Computed values

Crystal & Space group & System & Method & Remark & Result & measured \\
\hline
EuC2 & I4/mmm & (100) surface, 7.6 Å film & DFT-HSE06 & - & net moment 2.31 μB per atom & - \\
Mo3TaSe7Te & P3m1 & - & rVV10 & - & density of states within about 0.4 eV of the Fermi level 0.270 states/eV per atom & - \\
Cu2GeS3 & Imm2 & Zn_Cu, 1 in 10 & MACE-MPA-0 (machine-learned potential) & - & substitution energy -0.45 eV & - \\
Ga5In2Sb7 & Cm & Si_Sb (site 3 of 7), 1 in 21 & TM & doubtful: it includes the strain energy of another functional's geometry & substitution energy 0.65 eV & - \\
RuZrI6 & P31m & Sc_Zr, 1 in 6 & DD-r²SCANH & - & calculated gap between filled and empty levels 1.376 eV; net spin moment of the cell 1 μB; largest spin moment on one atom 0.930 μB & - \\
VTaGe & Pnma & (010)-oriented surface, 6.8 Å film & DFT-PBEsol & - & surface energy 2.81 J/m² & - \\
AlGaInSb3 & P2 & Tl_Ga, 1 in 4 & DFT-PBEsol & - & calculated gap between filled and empty levels 0.064 eV & - \\
Sr3Mn2NiO9 & P-3m1 & - & DFT-PBEsol & - & energy of formation -2.10 eV per atom & - \\
InPdTi & P63/mmc & (10-10)-oriented surface, 4.0 Å film & DFT-PBEsol & - & density of states within about 0.2 eV of the Fermi level 1.558 states/eV per atom & - \\
AuLiC2 & P-6m2 & Cd_Au, 1 in 12 & DFT-r2SCAN & - & lattice constant a 3.746 Å; lattice constant c 5.202 Å; mean distance from the doped site to its 2 nearest neighbours 2.096 Å; change in volume per atom -1.577 % & - \\
Bi3Au2 & P63/mmc & - & DFT-PBEsol & - & volume 26.7 Å³ per atom & - \\
VNbSb4 & Cm & (010)-oriented surface, 3.6 Å film & HISS & - & net moment 0.32 μB per atom & - \\
NbZrCN & P3m1 & Pb_Zr (site 3 of 3), 1 in 12 & DFT-PBEsol & - & substitution energy 6.72 eV & - \\
AuSr2N & R-3m & (11-20)-oriented surface, 3.8 Å film & DFT-r2SCAN & - & surface energy 0.56 J/m² & - \\
HfO2 & Pca21 & - & DFT-HSE06 & - & calculated band gap 6.08 eV & HfO2 (monoclinic, P21/c): band gap 5.7 eV \\
Ac2Li6As3P & Cm & - & PET-OMat-S (machine-learned potential) & - & energy of formation -0.99 eV per atom & - \\
BiGaPt2Zr2 & I-42d & - & DFT-r2SCAN & - & energy of formation -1.00 eV per atom & - \\
Ca3Pt4Ga4 & I-42m & Hg substituting for Ga, 1 in 12 & DFT-r2SCAN & - & substitution energy 1.30 eV & - \\
Y4Al2O9 & P21/c & neutral Al vacancy (site 2 of 2), 60-atom cell & DFT-HSE06 & - & mean outward shift of the defect site's first shell of neighbours 0.038 Å; largest shift of a host atom 0.505 Å & - \\
RhCoPt2 & R-3m & (11-20) surface, 9.4 Å film & DFT-HSE06 & - & largest spin moment on one atom 2.458 μB & - \\
Zn3MoN4 & Pmn21 & As substituting for N (site 2 of 3), 1 in 16 & HISS & - & calculated widest gap near the Fermi level 2.575 eV; calculated gap between filled and empty levels 2.575 eV & - \\
Cu2NiLa & P-1 & - & HSEsol & - & density of states within about 0.2 eV of the Fermi level 0.390 states/eV per atom & - \\
ZnCu2Cl4 & I-42m & (101)-oriented surface, 4.7 Å film & DFT-HSE06 & - & electron affinity 2.94 eV & - \\
TaAl2C2 & P63/mmc & - & DFT-PBEsol & - & lattice constant a 3.107 Å; lattice constant c 14.58 Å & - \\